Calculated properties

[optB86b-vdW] In3Al2P3As2 (Imm2), +2% biaxial strain in the (001) plane: average volume per atom = 25.2 Å³ per atom
[optB88-vdW] NbGe2 (I4/mmm): average volume per atom = 17.2 Å³ per atom
[r2SCAN meta-GGA] ZrLa2CaO6 (#146): average volume per atom = 15.0 Å³ per atom
[r2SCAN+D3(BJ)] Rb2AgAuSe2 (P-6m2): average volume per atom = 28.7 Å³ per atom
[DFT-LDA] InGeTe3 (R-3): average volume per atom = 30.3 Å³ per atom
[PET-OMAD-S (machine-learned potential)] ScGe (P21/m): average volume per atom = 18.5 Å³ per atom
[HSE06 hybrid DFT] Mo8NbTa (#65): average volume per atom = 15.9 Å³ per atom
[r2SCAN meta-GGA] Ta2Se3 (#11), under biaxial strain of -2.4% in the (100) plane: average volume per atom = 19.7 Å³ per atom